Calculated properties

WC gives Ir3TiO8 in C2/m a density of states within about 0.4 eV of the Fermi energy of 0.411 states/eV per atom.